## La2VPt3Si4 in P-4m2
DFT-r2SCAN results
Pt 5d electron count per atom (filled states): 8.9
Pt 5d-band center vs. E_F (occupied states): -4.23 eV
Si 3p electron count per atom (filled states): 2.9
Si 3p-band center vs. E_F (occupied states): -3.55 eV

## PdSe2S2 in P-1
DFT-r2SCAN results
volume: 21.1 Å3/atom

## AuGeP in R3m
DFT-r2SCAN results
heat of formation: -0.13 eV per atom

## TaRhIrPt in Pmmm
DFT-r2SCAN results
volume-normalised absorption cross-section of a small spherical particle in water over 400–700 nm: 6.0 μm²/μm³
volume-normalised absorption cross-section of a small spherical particle in water over 700–1350 nm: 3.5 μm²/μm³

## Zr2RhPt5 in Pbam
DFT-r2SCAN results
nearest-neighbour Zr–Rh distance: 2.79 angstrom
nearest-neighbour Zr–Pt distance: 2.80 angstrom
shortest Pt–Pt distance: 2.82 angstrom

## YZr2NiCu2Al3 in Amm2
DFT-r2SCAN results
rigidity modulus: 60.7 GPa
modulus of elasticity: 156 GPa
transverse contraction ratio: 0.28
ρ: 5.83 g cm⁻³
bulk modulus: 119 GPa
elastic anisotropy (universal index): 0.93

## BaCaSn2 in Cmcm
DFT-r2SCAN results
N(E_F) including spin-orbit coupling: 0.31 per eV per atom

## Cs2NpPuSe4 in P2/m
r2SCAN+rVV10 results
Pu 5f electron count per atom (filled states): 5.3
band center ε_5f − E_VBM of occupied Pu states: -1.05 eV
Se 4p electron count per atom (filled states): 4.7
band center ε_4p − E_VBM of occupied Se states: -2.80 eV

## K2ThSi3O9 in P6_3/m
DFT-r2SCAN results
computed SOC-corrected minimum direct gap: 5.16 eV

## ScPt2Ag in P4/mmm
DFT-r2SCAN results
elastic tensor component C11: 240 GPa
elastic tensor component C12: 138 GPa
elastic tensor component C13: 140 GPa
elastic tensor component C33: 260 GPa
elastic tensor component C44: 85.3 GPa
elastic tensor component C66: 92.6 GPa

## Zr3Nb2Ir3 in P6_3/mcm
DFT-r2SCAN results
Im ε_inter at ħω = 0.5 eV: 64
Im ε_inter at ħω = 0.75 eV: 39
Im ε_inter at ħω = 1 eV: 32
Im ε_inter at ħω = 1.25 eV: 27
Im ε_inter at ħω = 1.5 eV: 32
Im ε_inter at ħω = 2 eV: 25

## ScAgAl in P-62m
DFT-r2SCAN results
EFG tensor eigenvalue V_zz for Sc: 0.86 ×10²¹ V/m²
scandium electric field gradient (EFG) asymmetry parameter: 0.39
magnitude of C_Q(Sc): 4.57 MHz
highest ν_NQR(Sc): 0.963 MHz
EFG tensor eigenvalue V_zz for Al: 1.31 ×10²¹ V/m²
aluminum electric field gradient (EFG) asymmetry parameter: 0.92